First-principles data

According to DFT (r2SCAN), CuMgP4O12 (C2/c) has a total magnetic moment per atom of 0.06 μB/atom.
According to DFT (r2SCAN), Be4TeO7 (F-43m) has an average atomic basin volume of beryllium from Bader analysis of 1.4 Å3, an average atomic basin volume of tellurium from Bader analysis of 8.1 Å3 and an average atomic basin volume of oxygen from Bader analysis of 13.4 Å3.
At the r²SCAN+U level, LaYCr2O8 (I-4m2) shows a DOS effective mass m_d* of the conduction band of 5.3 m_0, a N_c at room temperature of 3.1e+20 per cm³, an energy separation to the next conduction band of the same spin of 0.03 eV, an energy distance to the bottom of the conduction band of opposite spin of 0.74 eV, a hole eff. mass of 5.9 m_0 and a valence band DOS mass of 11 m_0.
At the DFT (r2SCAN) level, CaZn2 (Fd-3m) shows a reflectivity at 450 nm of 77 %, a reflectivity at 550 nm of 68 %, a reflectivity at 633 nm of 83 % and a reflectivity at 650 nm of 83 %.
According to DFT (r2SCAN), TiNbCrIr (F-43m) has an average Bader charge of Ti of 1.39 e, an average Bader charge of Nb of 1.00 e, an average Bader charge of Cr of -0.10 e and an average Bader charge of Ir of -2.29 e.
At the DFT (r2SCAN) level, MnPd6Au3 (Pbam) shows an average atomic basin volume of manganese from Bader analysis of 10.9 Å3, an average atomic basin volume of palladium from Bader analysis of 15.6 Å3 and an average atomic basin volume of gold from Bader analysis of 17.6 Å3.
According to r²SCAN+U, AgMn(PO4)2 (P-1) has a K_0 of 33 GPa.
At the DFT (r2SCAN) level, MgZr2Rh2 (P4/mbm) shows an average atomic basin volume of magnesium from Bader analysis of 8.0 Å3, an average atomic basin volume of zirconium from Bader analysis of 14.8 Å3 and an average atomic basin volume of rhodium from Bader analysis of 27.9 Å3.
According to DFT (r2SCAN), Hf2Ta3Ir (P6_3/mmc) has a calculated band gap in the presence of spin-orbit coupling of 0.00 eV.
According to DFT (r2SCAN), CaSnS3 (R-3) has a splitting of the top two valence bands of 0.00 eV.
According to r²SCAN shifted to the HSE06 gap, TiMnRhGe (F-43m) has a refractive index in the long-wavelength limit of 4.62, a high-frequency dielectric constant ε_∞ of 21.3, a n(589 nm) of 5.86, an E_onset (direct absorption, α = 1/μm) of 1.52 eV, a calculated blueshift of the absorption onset from the bandgap of 0.50 eV and an E_onset (direct absorption, α = 10/μm) of 2.03 eV.
At the r²SCAN+rVV10 level, CoTi4Te4 (Ibam) shows a site-resolved magnetic moment (Co) of -0.19 μ_B.
At the DFT (r2SCAN) level, CaCuAl2 (Cmcm) shows a Drude plasma energy ħΩ_p of 4.77 eV, a r.m.s. Fermi speed of 6.70 ×10⁵ m/s, a ρλ of 16.0 ×10⁻¹⁶ Ω m², a minimum unscreened plasma frequency of 4.19 eV, a maximum Drude plasma frequency of 5.10 eV and a ρ_0λ along the best axis of 14.2 ×10⁻¹⁶ Ω m².
According to DFT (r2SCAN), SrRh6As4 (P-6m2) has an elastic stiffness C11 of 281 GPa, an elastic stiffness C12 of 119 GPa, an elastic stiffness C13 of 141 GPa, an elastic stiffness C33 of 250 GPa and an elastic stiffness C44 of 58.6 GPa.
According to DFT (r2SCAN), Ba2OsO6 (Fm-3m) has an energy above the convex hull of 42 meV atom⁻¹, an atomisation energy per atom of 5.33 eV per atom, a theoretical density of 6.73 g/cc and a spin-orbit-corrected formation energy per atom of -2.081 eV per atom.
At the DFT (r2SCAN) level, NbCrAlC (P6_3mc) shows a total magnetic moment per atom of 0.00 μB/atom.